Computed values

* NH3-facilitated water attack on cluster-modeled SiO2 (Si(OH)2F-OSiH3) with Si-O bond rupture in an aqueous medium, 3 added explicit waters, c(etchant) = 1 mol/L, along the associative path: PBE0-D3(BJ)/SMD//B3LYP-D4 (remark: this method missed its lab check) Gibbs free energy barrier at 25 °C (largest rise from the reactants or any preceding minimum) 42.7 kJ mol⁻¹, per-bond log10 TST rate (rate in s⁻¹) for 1 M etchant at T = 25 °C 5.3
* the aqueous cleavage of the Ge-F bond of Ge(OH)3-F by water, 3 further explicit waters, in pure water, associative path: DLPNO-CCSD(T)/CBS//B3LYP-D4 plus ωB97M-V/SMD solvation (remark: this method missed its lab check) Gibbs free energy barrier at 25 °C (largest rise from the reactants or any preceding minimum) 49.2 kJ mol⁻¹, common logarithm of the transition-state theory (TST) rate per bond per second in pure water at 25 °C 4.2
* wet-etch step in which HF2⁻(aq) breaks the Si-Si bond of SiH2(OH)-Si(SiH3)2GeH3 (cluster model of SiGe), 3 extra explicit H2O, [etchant] = 1 M, associative alternative to the lowest pathway found: ωB97M-V/SMD//B3LYP-D4 (remark: this method missed its lab check; rough, as a constrained structure stands in for a saddle) Gibbs free energy barrier at 25 °C (largest rise from the reactants or any preceding minimum) 80.4 kJ mol⁻¹
* aqueous Ge–O bond hydrolysis in the SiGe oxide cluster model Ge(OH)2F-OSiH3, pure water, 3 explicit water molecules added, via the associative pathway: PBE0-D3(BJ)/SMD//B3LYP-D4 (remark: this method missed its lab check) Gibbs free energy barrier at 25 °C (largest rise from the reactants or any preceding minimum) 25.3 kJ mol⁻¹, common logarithm of the transition-state theory (TST) rate per bond per second in pure water at 25 °C 8.4